Calculated properties

| formula | functional | remark | result |
|---|---|---|---|
| a-Sc0.7Si0.3O1.65/gallium nitride stack | r2SCAN with hybrid band edges | a learned potential made the glass | hole tunneling barrier 0.923 eV |
| a-Al2O3 with a largely disordered LuTi metal gate, interfacial oxygen 7 nm⁻² | r2SCAN with HSE06 band edges | a learned potential made the glass; doubtful | EF − Ev at the interface 5.303 eV |